Simulation summary

Q: What does LDA give for a free-standing 2D crystal of GeSb2SeTe3 (uniaxially strained by +1% along a shortest lattice vector, transverse dimensions unchanged) (remark: doubtful)?
A: The E_vac − E_CBM is 5.1 eV.

Task: estimate the GGA-PBE result for a free-standing 2D crystal of Mo3S4Te2 (uniaxially strained by -1.6% along a shortest lattice vector) (remark: doubtful).
Answer: E_vac − E_CBM 3.3 eV

Task: estimate the HSE06@PBE result for a free-standing 2D crystal of Al2GaIn3Se6 (uniaxially strained by +1.5% along a shortest lattice vector) (remark: doubtful).
Answer: E_vac − E_CBM 4.3 eV

Q: What does GGA-PBE give for a free-standing 2D crystal of IPPt (+1% equibiaxial in-plane strain) (remark: doubtful)?
A: The E_vac − E_CBM is 4.0 eV.

Task: estimate the PBE+rVV10L result for a sheet of ZrTi3S8.
Answer: E_vac − E_CBM 5.7 eV

Task: estimate the GGA-PBE result for a free-standing 2D crystal of BiCl4Li (-0.75% equibiaxial in-plane strain).
Answer: E_vac − E_CBM 4.6 eV

Task: estimate the vdW-DF-cx result for a free-standing 2D crystal of MoS4W (in-plane uniaxial ε = +2%, ⊥ shortest lattice translation, other dimensions kept constant).
Answer: E_vac − E_CBM 4.4 eV

Q: What does PBEsol+SOC give for a free-standing 2D crystal of gallium selenide?
A: The E_vac − E_CBM is 3.7 eV.

Task: estimate the HSE06@PBE result for a free-standing 2D crystal of MoSe6W2 (at the lattice parameters of W2MoS6).
Answer: E_vac − E_CBM 3.2 eV

Task: estimate the WC result for a sheet of VReS4 (on the lattice of WReS4).
Answer: E_vac − E_CBM 4.7 eV

Task: estimate the r²SCAN result for a free-standing 2D crystal of tungsten disulfide (+4% equibiaxial in-plane strain).
Answer: E_vac − E_CBM 4.7 eV

Q: What does HSE06@PBE give for a free-standing 2D crystal of SSe3W2 (uniaxial ΔL/L0 = +0.8% along the in-plane direction orthogonal to a shortest lattice vector) (remark: doubtful)?
A: The E_vac − E_CBM is 3.6 eV.

Q: What does LDA give for a free-standing 2D crystal of Br2GeLa2 (+0.8% equibiaxial in-plane strain)?
A: The E_vac − E_CBM is 4.5 eV.

Q: What does LDA give for a free-standing 2D crystal of Ge2SSe (uniaxially strained by +4% along a shortest lattice vector, transverse dimensions unchanged)?
A: The E_vac − E_CBM is 3.8 eV.

Task: estimate the r²SCAN result for a sheet of SnPtSe4.
Answer: E_vac − E_CBM 4.7 eV

Q: What does HSE give for a free-standing 2D crystal of Mo2SSe3 (uniaxially strained by +2% along a shortest lattice vector) (remark: doubtful)?
A: The E_vac − E_CBM is 3.8 eV.

Task: estimate the PW91 result for a free-standing 2D crystal of CaCdCl4.
Answer: E_vac − E_CBM 4.1 eV

Task: estimate the GGA-PBEsol result for a free-standing 2D crystal of BiSb3Te6.
Answer: E_vac − E_CBM 4.4 eV

Q: What does PBE+D3(BJ) give for a free-standing 2D crystal of zinc chloride (-1% equibiaxial in-plane strain)?
A: The E_vac − E_CBM is 3.2 eV.

Task: estimate the MS2 result for a free-standing 2D crystal of SSeSn (uniaxial ΔL/L0 = +0.75% along the in-plane direction orthogonal to a shortest lattice vector).
Answer: E_vac − E_CBM 5.3 eV

Q: What does GGA-PBEsol give for a free-standing 2D crystal of BiSb3Se6?
A: The E_vac − E_CBM is 5.0 eV.

Q: What does vdW-DF-cx give for a sheet of GeSb2S4 (-1% biaxial strain in its plane) (remark: doubtful)?
A: The E_vac − E_CBM is 5.7 eV.

Task: estimate the PBE0@PBE result for a free-standing 2D crystal of platinum ditelluride (uniaxially strained by +0.75% along a shortest lattice vector).
Answer: E_vac − E_CBM 3.8 eV

Task: estimate the GGA-PBE result for a sheet of GeS (+2.4% biaxial strain in its plane).
Answer: E_vac − E_CBM 3.3 eV

Task: estimate the PBE+D3(BJ) result for a free-standing 2D crystal of BiSbSe2Te (uniaxially strained by +2% along a shortest lattice vector).
Answer: E_vac − E_CBM 4.8 eV

Task: estimate the GGA-PBE result for a free-standing 2D crystal of stannous sulfate (+0.5% equibiaxial in-plane strain).
Answer: E_vac − E_CBM 3.5 eV

Task: estimate the PBE+D3(BJ) result for a free-standing 2D crystal of BiSbTe3.
Answer: E_vac − E_CBM 4.3 eV

Q: What does GGA-PBE give for a free-standing 2D crystal of indium monotelluride (+2% equibiaxial in-plane strain)?
A: The E_vac − E_CBM is 4.3 eV.

Task: estimate the GGA-PBE result for a free-standing 2D crystal of SSe3Zr2.
Answer: E_vac − E_CBM 5.2 eV

Task: estimate the GGA-PBE result for a free-standing 2D crystal of hafnium disulfide.
Answer: E_vac − E_CBM 5.1 eV

Task: estimate the LAK result for a free-standing 2D crystal of CdF4Zn (uniaxially strained by +1.2% along a shortest lattice vector).
Answer: E_vac − E_CBM 4.5 eV

Task: estimate the PW91 result for a free-standing 2D crystal of boron nitride.
Answer: E_vac − E_CBM 1.2 eV